According to r2SCAN+rVV10, CsNaLu2Te4 in Cmcm, No. 63 has a density of 6.21 g/cm³, an energy above competing phases of 167 meV/atom and a cohesive energy of 4.01 eV/atom.
At the DFT (r2SCAN) level, La3CBi in Cmmm, No. 65 shows a density of 7.36 g/cm³, an energy above competing phases of 22 meV/atom, a cohesive energy of 4.98 eV/atom and a states at Fermi level of 0.70 per eV per atom.
According to r2SCAN+rVV10, Mg2CdZnTe4 in P-42m has a density of 4.73 g/cm³, an energy above competing phases of 14 meV/atom and a cohesive energy of 2.85 eV/atom.
At the r2SCANh level, AgPbCu15Zn7Sn8S32 in P1, No. 1 shows a density of 4.71 g/cm³ and an energy above competing phases of 26 meV/atom.
At the DFT (r2SCAN) level, Ba4RhPd3 in P-3m1, No. 164 shows a density of 6.61 g/cm³, an energy above competing phases of 15 meV/atom, a cohesive energy of 3.72 eV/atom and a states at Fermi level of 0.47 per eV per atom.
At the DFT (r2SCAN) level, RhIr in P-6m2, No. 187 (NM calculation) shows a density of 17.50 g/cm³, a cohesive energy of 6.24 eV/atom and a states at Fermi level of 1.346 per eV per atom.
At the DFT (r2SCAN) level, Lu6Nb3C8 in P-31m, No. 162 shows a density of 9.98 g/cm³, an energy above competing phases of 34 meV/atom, a cohesive energy of 6.84 eV/atom and a states at Fermi level of 0.24 per eV per atom.
At the DFT (r2SCAN) level, Hf7Mo9Si8 in Pm, No. 6 shows a density of 9.98 g/cm³, an energy above competing phases of 31 meV/atom, a cohesive energy of 6.19 eV/atom and a states at Fermi level of 0.50 per eV per atom.
At the r2SCAN+rVV10 level, Sb2TeSe3 in P21/m, No. 11 shows a density of 5.77 g/cm³ and a cohesive energy of 2.89 eV/atom.
At the r2SCAN+rVV10 level, Sr3LaSbTe3 in P4/mmm shows a density of 5.18 g/cm³, an energy above competing phases of 68 meV/atom and a cohesive energy of 4.39 eV/atom.
At the DFT (r2SCAN) level, γ-Ca2SiO4 shows a density of 2.98 g/cm³ and a cohesive energy of 6.21 eV/atom. Experimentally, Ca2SiO4 (Pnma) has a density of 2.97 g/cm³ (γ (shannonite)).
According to r2SCAN+D4, TeSO6 in P-1, No. 2 has a density of 4.14 g/cm³.
According to DFT (r2SCAN), ZrNiAsP in P4/nmm has a density of 6.89 g/cm³, an energy above competing phases of 141 meV/atom, a cohesive energy of 5.00 eV/atom and a states at Fermi level of 0.33 per eV per atom.
At the DFT (r2SCAN) level, Mg4IrGeB2 in I4/mcm, No. 140 shows a density of 5.43 g/cm³, an energy above competing phases of 164 meV/atom, a cohesive energy of 3.98 eV/atom and a states at Fermi level of 0.20 per eV per atom.
According to DFT (r2SCAN), B5C2N5 in Cm, No. 8 has a density of 2.20 g/cm³, an energy above competing phases of 59 meV/atom and a cohesive energy of 6.93 eV/atom.
According to r2SCAN+rVV10, K6MgTa2(PO4)6 in R-3, No. 148 has a density of 3.34 g/cm³, an energy above competing phases of 8 meV/atom and a cohesive energy of 5.57 eV/atom.